We ran DFT-r2SCAN on GaSb in F4̄3m (tensile loading in the [110] direction, uniaxial stress state) and found that its stored elastic energy at 15% elongation is 128.6 meV atom⁻¹, its stored elastic energy at 17.5% elongation is 165.1 meV atom⁻¹, its stored elastic energy at 20% elongation is 202.4 meV atom⁻¹, its stored elastic energy at 20.6% elongation is 211.5 meV atom⁻¹, its stored elastic energy at 21.2% elongation is 220.9 meV atom⁻¹ and its stored elastic energy at 22.5% elongation is 239.6 meV atom⁻¹. We ran DFT-HSE06 on Li on Zn's site next to N on O's site in InGaZnO4 in P2/m (with its cations ordered, on the O site with 2 Ga + 2 Zn neighbours at a mean 2.03 Å, net spin 2 μB at charge +2 and 1 μB at charge +1, in a metastable form at charge +2) (remark: one charge is never the lowest (negative U); such values missed their lab check) and found that its structural relaxation energy of the q = +2 state from the atomic positions of the q = +1 state is 1.28 eV, its Huang–Rhys factor on the q = +2 potential energy surface, starting from the q = +1 structure is 50, its effective mode energy in charge state +2, one-dimensional +2/+1 configuration coordinate is 22 meV, its structural relaxation energy of the q = +1 state from the atomic positions of the q = +2 state is 1.57 eV, its Huang–Rhys factor on the q = +1 potential energy surface, starting from the q = +2 structure is 51 and its effective mode energy in charge state +1, one-dimensional +2/+1 configuration coordinate is 27 meV. We ran ωB97M-V//ωB97X-D3(BJ) on gaseous NbPhCl4 (name: tetrachloro(phenyl)niobium) (remark: not checked against measurements) and found that its vertical ionization energy is 9.21 eV, its adiabatic ionization energy is 8.68 eV, its E(neutral) − E(anion) with both at the neutral equilibrium geometry is 2.64 eV, its electron affinity E(optimized neutral) − E(optimized anion) is 3.05 eV and its E(neutral) − E(anion) at the anion's equilibrium geometry is 3.27 eV. When a N_O center in MgO in Fm3̄m (total spin moment of 0 μB in the +3 charge state and 1 μB in the +2 charge state) is calculated with DD-r²SCAN (remark: it has rearranged away from the named sites; one charge is never the lowest (negative U)), the (+3/+2) CTL above the VBM is 1.28 eV and the (+3/+2) CTL below the CBM is 7.34 eV. When an O atom (bonded to 1 Ga and 3 Zn at 1.89 to 2.35 Å) in amorphous InGaZnO_x (In/Ga/Zn molar ratio 1/3/2) (melt-quench model no. 6, without defects) is calculated with r²SCAN with semicore states (remark: such values missed their lab check; a learned potential made the glass), the ¹⁷O NMR quadrupolar coupling parameter C_Q is 3.44 MHz. We ran PBEsol ΔSCF on r²SCAN+rVV10 geometries on a Cl atom (bonded to 3 La of the surface) of reacted SiMe3Cl (split into C3H9Si (on O) and Cl (on La)) on bare hexagonal La2O3(0001) (coverage 0.83 per nm²) (remark: its lab check passed, but had no case like this; other products may be lower; a little less sure, as it converged slowly) and found that its Cl 2p3/2 core-level binding energy (CLBE, from the surface's pre-adsorption vacuum level, aligned to one measured peak) is 202.44 eV. We ran DFT-r2SCAN on a single additional Al atom in Al₃Li in Pm3̄m (having replaced one Li by kick-out, that Li pushed off its site) and found that its defect relaxation volume (216-site supercell) is 16.6 Å³, its shortest defect–Li distance is 2.83 angstrom and its QTAIM charge of the Al defect atom is 0.14 e. We ran PBEsol on HSE06 geometries on a nearest-neighbor Li_Ga–Mg_Ga pair in wurtzite GaN in P6₃mc (charge -1, spin 1, about Cs symmetry, nucleus: Ga with 4 N at 1.92 to 1.96 Å, 1.92 Å from the atom with the most spin, mean of 2 alike) and found that its CQ(⁶⁹Ga) is 10.6 MHz and its N↑ − N↓ in the atom's Voronoi cell is -0.001 electrons.